Simulation summary

ScIr4Zn3 in Im-3m by DFT (r2SCAN) -> net spin moment 0.00 μ_B/atom
orthorhombic CaIn2Pb2 in Cmmm by r²SCAN+rVV10 -> cell volume per atom 27.5 A^3/atom